ordered GaP₀.₅As₀.₂₅Sb₀.₂₅ (No. 38), Ge replacing As, site fraction 1/4 by r2SCAN => unit cell dimension a 3.997 angstrom, lattice constant b 7.967 angstrom, cell parameter along the c axis 11.49 angstrom, ⟨d⟩ from the doped site to its 4 NNs 2.453 angstrom, ΔV/V (per-atom volumes) -0.035 %
Sn₃Ce, (111) film, ca. 8 Å thick, outermost cerium exchanged for yttrium by PBE => mean distance to the closest neighbouring atom 3.253 angstrom, out-of-plane distance between the outermost atoms 5.688 angstrom, substituent–host nearest-neighbor distance in the film 3.146 angstrom
β-PbF₂(1 1 1) slab, thickness t = 13.8 Å by TPSS (remark: doubtful: it includes the strain energy of another functional's geometry) => E_surf 0.2 J/m2
ordered W₀.₅Mo₁.₅PtAg (No. 6) by EAM (force field) => incompressibility 142 GPa
AlIn₅As₂Sb₄ (No. 6) by PET-OMAD-S (machine-learned potential) => heat of formation -0.1 eV/atom
SrNaP (No. 189) by SevenNet-0 (machine-learned potential) => heat of formation -0.8 eV/atom
Sn₄As₃ (No. 166), Ga replacing Sn (3-fold site), site fraction 1/16 by PBE => substitution energy 0.1 eV
WO₂Cl₂ (No. 26), sheet, thickness of 2 layers by rev-vdW-DF2 => cleavage energy 0.1 J/m2
ordered In₀.₅Al₀.₅N (No. 122), neutral N vacancy, 32 atoms/cell by PBE (remark: doubtful) => M_tot per cell 0.092 μ_B, maximum site-projected spin moment 0.016 μ_B
rutile GeO₂ (No. 136) by PBE => calculated E_gap 1.2 eV [experiment: band gap 4.68 eV (rutile)]
ZrSnSe4 (P-3m1), Bi substituting for Sn, 1 in 4 by r2SCAN+D3(BJ) (remark: doubtful: the moment doesn't fit the electron count, so bands are partly filled on this k-mesh) => M_tot per cell 0.557 μ_B, maximum site-projected spin moment 0.047 μ_B
VWNb₂O₈ (No. 35), neutral Nb vacancy (site 2 of 2), 24 atoms/cell by r2SCAN (remark: not the ground state) => density of states within about 0.4 eV of the Fermi energy 0.130 states/eV per atom, spin polarization near EF 74.07 %, M_tot per cell 3 μ_B, maximum site-projected spin moment 1.217 μ_B
inverse Heusler RuMn₂Si(1 1 0) slab, thickness t = 4.1 Å by PBEsol (remark: doubtful: it includes the strain energy of another functional's geometry) => E_surf 2.8 J/m2
ordered Hf₀.₅Ti₀.₅VO₄, sheet by PBEsol => magnetic moment per atom 0.2 Bohr magnetons per atom
chalcopyrite CdSiAs₂, Cu replacing Cd, site fraction 1/8 by r2SCAN => unit cell dimension a 5.890 angstrom, cell parameter along the c axis 10.86 angstrom, ⟨d⟩ from the doped site to its 4 NNs 2.446 angstrom, ΔV/V (per-atom volumes) -1.891 %
SnPb3O4 (I4mm) by rVV10 => unit cell dimension a 5.693 angstrom, cell parameter along the c axis 9.999 angstrom, volumetric mass density 8.243 g/cm3, mean distance to the closest neighbouring atom 2.288 angstrom, mean layer spacing 4.999 angstrom
MnLi₂F₆ (No. 136), neutral F vacancy (site 1 of 2), 36 atoms/cell by TPSS => M_tot per cell 13 μ_B, maximum site-projected spin moment 3.543 μ_B
FeCoB2 (P21/m), (010) surface, 7.5 Å film by PBE => calculated E_gap 0.0 eV
ordered Zr₀.₅Hf₀.₅O₂ (No. 65) by LDA => unit cell dimension a 6.779 angstrom, lattice constant b 6.793 angstrom, cell parameter along the c axis 3.204 angstrom, volumetric mass density 7.512 g/cm3, mean distance to the closest neighbouring atom 2.066 angstrom, average distance from Hf to its 6 nearest neighbors 2.066 angstrom
ε-FeSi-type NiSi(0 0 1) slab, thickness t = 4.5 Å by LDA => work function 4.8 eV [experiment: NiSi (Pnma): work function 4.82 eV]
Ti₃F₆Br₅Cl (No. 5) by PBE+D3(BJ) (remark: doubtful: the cell and its end members may not have kept one structure) => TiF₂Cl₂–TiF₂Br₂ mixing energy (Cmmm endmembers as reference) 0.315 meV/atom
ordered Hf₀.₅Ti₀.₅N (No. 59), Ge replacing Ti, site fraction 1/8 by PET-OMat-S (machine-learned potential) => substitution energy 5.3 eV
Pb₂Rh (No. 140) by PBE => density of states within about 0.2 eV of the Fermi energy 0.542 states/eV per atom
Cd₂BaP₂(10-11) slab (No. 164), thickness t = 10.3 Å by RPBE (remark: doubtful: it includes the strain energy of another functional's geometry) => E_surf 0.3 J/m2